Calculated properties

Calculations on rhombohedral Na$_2$Sr$_2$Ag$_{15}$ (space group R-3m, rhombohedral) with DFT-PBEsol yield a mass per unit volume of 8.10 g/cc, an energy relative to competing phases of 6 meV atom⁻¹ and a density of states at the Fermi energy of 0.28 per eV per atom.
With DFT-r2SCAN, we obtain for cubic calcium metastannate an enthalpy of formation of -2.33 eV per atom.
With r2SCAN+rVV10, we obtain for SrAs2O6 (space group P63/mcm) a LTC in the direction of easiest heat flow at 300 K from the phonon Boltzmann equation at the r2SCAN level of 19.21 W/mK.
With DFT-HSE06, we obtain for MgGa2Se2S2 (space group R-3m) a calculated E$_g$ of 2.38 eV.